SevenNet-l3i5+D3(BJ) (machine-learned potential) predicts that BaSr$_2$P$_2$O$_8$ in R$\bar{3}$m (+4.5% isotropic strain within the (0001) plane) has a strain energy E$_s$ of 24.44 meV/atom and a mean in-plane stress σ$_∥$ (positive = tensile) of 5.989 GPa.
GGA-PBEsol gives a sheet of Mo2SSe3 (-1% uniaxial strain in its plane, at right angles to a shortest lattice vector) a strain energy E$_s$ of 1.242 meV/atom and a σ$_{2D}$ (uniaxial, tensile positive) of -1.212 N/m.
GGA-PBEsol gives Rb2PbO3 in Cmcm (-0.8% uniaxial strain along [100]) a strain energy E$_s$ of 0.288 meV/atom and a σ (uniaxial, tension positive) of -0.485 GPa.
rigid-ion Morse (force field) gives GeSiO$_4$ in P2$_1$/c (-0.75% [001] uniaxial strain) a strain energy E$_s$ of 0.629 meV/atom and a σ (uniaxial, tension positive) of -2.872 GPa.
SevenNet-l3i5 (machine-learned potential) predicts that ScAlO3 in Cm (-2.4% uniaxial strain along [001]) has a strain energy E$_s$ of 2.860 meV/atom and a σ (uniaxial, tension positive) of -3.177 GPa.
PET-OMat-S (machine-learned potential) predicts that PbSi$_5$ in C2/m (+2% isotropic strain within the (010) plane) has a strain energy E$_s$ of 7.749 meV/atom and a mean in-plane stress σ$_∥$ (positive = tensile) of 2.608 GPa.
r²SCAN predicts that TiSn$_3$S$_4$Se$_4$ in C2/m (-1.2% [001] uniaxial strain) has a strain energy E$_s$ of 1.015 meV/atom and a σ (uniaxial, tension positive) of -1.020 GPa.
revPBE gives a sheet of C (+1% uniaxial strain in its plane, at right angles to a shortest lattice vector) (remark: doubtful: the k-mesh, or the interpolation on it, may be too coarse) a strain energy E$_s$ of 1.864 meV/atom and a σ$_{2D}$ (uniaxial, tensile positive) of 3.055 N/m.
rev-vdW-DF2 gives SnGe$_3$Se$_4$ in Pm (-0.75% [010] uniaxial strain) a strain energy E$_s$ of 0.220 meV/atom and a σ (uniaxial, tension positive) of -0.380 GPa.
PET-OMat-S+D3(BJ) (machine-learned potential) predicts that an isolated sheet of GaTe (+0.8% in-plane biaxial strain) has a strain energy E$_s$ of 1.063 meV/atom and an avg. in-plane σ$_{2D}$ (tension > 0) of 0.577 N/m.
PET-OMat-S (machine-learned potential) predicts that InVO3 in R3c (-2.4% uniaxial strain along [0001]) has a strain energy E$_s$ of 3.331 meV/atom and a σ (uniaxial, tension positive) of -3.557 GPa.
MACE-MPA-0 (machine-learned potential) predicts that ScBiMn$_2$O$_6$ in R3 (+3.6% [0001] uniaxial strain, lateral dimensions fixed) has a strain energy E$_s$ of 8.589 meV/atom and a σ (uniaxial, tension positive) of 5.788 GPa.
PET-OMat-S (machine-learned potential) predicts that CdZnSeTe in R3m ((10$\bar{1}$0) in-plane biaxial strain of -3.6%, no out-of-plane cell relaxation) has a strain energy E$_s$ of 26.48 meV/atom and a mean in-plane stress σ$_∥$ (positive = tensile) of -4.289 GPa.
WC predicts that cubic CsPbF$_3$ in Pm$\bar{3}$m ((001) in-plane biaxial strain of +2%, no out-of-plane cell relaxation) has a strain energy E$_s$ of 6.274 meV/atom and a mean in-plane stress σ$_∥$ (positive = tensile) of 2.063 GPa.
EAM (force field) gives Ta3WMo3 in R3m (-1.5% biaxial strain in the (0001) plane) a strain energy E$_s$ of 9.466 meV/atom and a mean in-plane stress σ$_∥$ (positive = tensile) of -6.138 GPa.
GGA-PBEsol gives an isolated sheet of BN (-1% in-plane biaxial strain) a strain energy E$_s$ of 6.423 meV/atom and an avg. in-plane σ$_{2D}$ (tension > 0) of -3.778 N/m.
PET-MAD-S 1.6 (machine-learned potential) predicts that NbW$_2$Mo$_3$ in Cmm2 (-1.5% isotropic strain within the (010) plane) has a strain energy E$_s$ of 7.805 meV/atom and a mean in-plane stress σ$_∥$ (positive = tensile) of -5.250 GPa.
PET-OMat-S (machine-learned potential) predicts that PdNi$_6$Cu$_2$Sn$_3$ in P$\bar{3}$m1 (-1.5% isotropic strain within the (0001) plane) has a strain energy E$_s$ of 5.901 meV/atom and a mean in-plane stress σ$_∥$ (positive = tensile) of -4.711 GPa.
PET-OMat-S (machine-learned potential) gives CdFeOS in R3m (-1.5% [0001] uniaxial strain, lateral dimensions fixed) (remark: doubtful: it relaxed to a cell whose proportions differ from the given one's by over 8%) a strain energy E$_s$ of 1.800 meV/atom and a σ (uniaxial, tension positive) of -2.463 GPa.
PET-OMAD-S (machine-learned potential) predicts that Ba$_2$TiSnO$_6$ in P4/mmm (-3% isotropic strain within the (001) plane) has a strain energy E$_s$ of 26.25 meV/atom and a mean in-plane stress σ$_∥$ (positive = tensile) of -11.24 GPa.
PET-OMAD-S (machine-learned potential) predicts that CsKBrI in P4mm ((100) in-plane biaxial strain of +2%, no out-of-plane cell relaxation) has a strain energy E$_s$ of 2.024 meV/atom and a mean in-plane stress σ$_∥$ (positive = tensile) of 0.344 GPa.
MACE-MPA-0 (machine-learned potential) predicts that WMoO$_5$ in Amm2 (-1.5% isotropic strain within the (100) plane) has a strain energy E$_s$ of 7.613 meV/atom and a mean in-plane stress σ$_∥$ (positive = tensile) of -5.881 GPa.
PET-MAD-S 1.6 (machine-learned potential) predicts that ZrTiSi4 in Amm2 (+3% biaxial strain in the (001) plane) has a strain energy E$_s$ of 24.02 meV/atom and a mean in-plane stress σ$_∥$ (positive = tensile) of 7.866 GPa.
DFT-LDA gives Si-III (+2% isotropic strain within the (001) plane) a strain energy E$_s$ of 8.087 meV/atom and a mean in-plane stress σ$_∥$ (positive = tensile) of 3.672 GPa.
GFN1-xTB (tight binding) gives Ti4NbN5 in C2/m (+2.25% biaxial strain in the (100) plane, other dimensions held) a strain energy E$_s$ of 14.29 meV/atom and a mean in-plane stress σ$_∥$ (positive = tensile) of 10.79 GPa.
SevenNet-0 (machine-learned potential) predicts that BaSr$_2$Ti$_3$O$_9$ in P$\bar{3}$m1 ((0001) in-plane biaxial strain of +1%, no out-of-plane cell relaxation) has a strain energy E$_s$ of 3.043 meV/atom and a mean in-plane stress σ$_∥$ (positive = tensile) of 3.801 GPa.
GGA-PBEsol predicts that Cu$_2$InGaSe$_4$ in I$\bar{4}$ (under +4.5% shear between [001] and [100]) has a strain energy E$_s$ of 5.036 meV/atom and a shear component of the stress tensor of 1.584 GPa.
GGA-PBE gives YFeCu in Imma ((001) in-plane biaxial strain of +2%, no out-of-plane cell relaxation) (remark: doubtful) a strain energy E$_s$ of 7.432 meV/atom.
HSE06+D3(BJ)-ATM predicts that Mg$_2$CdZnO$_4$ in C2/m (-1% isotropic strain within the (100) plane) (remark: doubtful: it includes the strain energy of another functional's geometry) has a strain energy E$_s$ of -1.350 meV/atom.
MACE-MPA-0 (machine-learned potential) predicts that AlV in P$\bar{6}$m2 (+1.5% isotropic strain within the (0001) plane) has a strain energy E$_s$ of 5.280 meV/atom and a mean in-plane stress σ$_∥$ (positive = tensile) of 3.765 GPa.
rev-vdW-DF2 predicts that Ge$_2$Bi$_2$Te$_5$ in R3m (+2.25% isotropic strain within the (0001) plane) has a strain energy E$_s$ of 6.287 meV/atom and a mean in-plane stress σ$_∥$ (positive = tensile) of 1.478 GPa.
SevenNet-l3i5 (machine-learned potential) predicts that KLaPdO$_3$ in C2/m ((010) in-plane biaxial strain of +1.6%, no out-of-plane cell relaxation) has a strain energy E$_s$ of 3.621 meV/atom and a mean in-plane stress σ$_∥$ (positive = tensile) of 2.091 GPa.